{"compound": "Ba-Zn-Al-Sn compound Ba₂Zn₃Al₄Sn", "space_group": "P4̄m2, #115", "method": "r2SCAN", "nearest-neighbour bond length d(Zn–Al) [angstrom]": 2.65, "nearest-neighbour bond length d(Al–Sn) [angstrom]": 2.77, "nearest-neighbour bond length d(Ba–Al) [angstrom]": 3.45}
{"compound": "Ti-Co-Al compound TiCo₆Al", "space_group": "P4/mmm, #123", "method": "r2SCAN", "nearest-neighbour bond length d(Co–Al) [angstrom]": 2.51, "shortest Co–Co distance [angstrom]": 2.51, "nearest-neighbour bond length d(Ti–Co) [angstrom]": 2.55}
{"compound": "CsMnPuCl6", "space_group": "P312", "method": "r2SCAN+U", "nearest-neighbour bond length d(Mn–Cl) [angstrom]": 2.56, "nearest-neighbour bond length d(Pu–Cl) [angstrom]": 2.74, "nearest-neighbour bond length d(Cs–Cl) [angstrom]": 3.50}
{"compound": "Hf-Ta-W compound HfTaW₄", "space_group": "F4̄3m, #216", "method": "r2SCAN", "shortest W–W distance [angstrom]": 2.66, "nearest-neighbour bond length d(Hf–W) [angstrom]": 3.12, "nearest-neighbour bond length d(Ta–W) [angstrom]": 3.12}